First-principles data

Q: What does r2SCAN+D3(BJ) give for Bi8Se5Cl (space group R-3m) (distant dopant pair)?
A: The minimum Cl–Cl separation is 6.960 Å.

Q: What does r²SCAN give for a neutral Cr vacancy defect in CrAu3 (space group I4/mmm) (32-atom simulation cell)?
A: The N(E) within ~0.4 eV of E_F is 0.302 states/eV per atom, the DOS spin polarization near E_F is -2.24 %, the M_tot per cell is 4.675 Bohr magnetons and the largest local spin magnetic moment μ_spin is 3.991 Bohr magnetons.

Q: What does optB88-vdW give for Pd8Au2Te(110) (space group C2/m) (7.8 Å thick film)?
A: The N(E) within ~0.2 eV of E_F is 0.974 states/eV per atom.

Q: What does HSE give for the (010) surface of BaAgVTe3 (space group P21/m) (8.5 Å film)?
A: The calculated energy band gap is 0.80 eV.

Q: What does GGA-PBEsol give for Pb6Sn2Te3S5 (space group Cm) (remark: doubtful: the cell and its end members may not have kept one structure)?
A: The energy relative to the composition-weighted average of Pb3SnS4 and Pb3SnTe4 in their R-3m forms is 48.50 meV atom⁻¹.

Task: estimate the TASK result for KSnH(100) (space group Ama2) (9.3 Å thick film).
Answer: ionisation energy 2.90 eV

Q: What does rev-vdW-DF2 give for a neutral Sn vacancy (10-fold site) in Ni3Sn4 (space group R-3m) (28-atom cell)?
A: The N(E) within ~0.4 eV of E_F is 0.461 states/eV per atom.

Q: What does LDA give for Br substituting for Se in MoSSe (space group Pnnm) (1 in 8) (remark: doubtful)?
A: The M_tot per cell is 0.169 Bohr magnetons and the largest local spin magnetic moment μ_spin is 0.031 Bohr magnetons.

Task: estimate the HSE result for the (0001) surface of Pt6Ga8Ge (space group R-3) (10.5 Å film) (remark: doubtful).
Answer: N(E) within ~0.2 eV of E_F 0.183 states/eV per atom

Q: What does r²SCAN give for the (010) surface of SrCa5Se6 (space group C2/m) (6.3 Å film)?
A: The electron affinity (EA) is 2.69 eV.

Q: What does HSE give for the (110) surface of In5S7 (space group C2/m) (3.6 Å film) (remark: doubtful: it includes the strain energy of another functional's geometry)?
A: The surface energy σ is 0.29 J/m².

Task: estimate the GGA-PBEsol result for Sb substituting for Ni (site 2 of 2) in NiWO4 (space group C2/m) (1 in 4).
Answer: energy of substitution 0.75 eV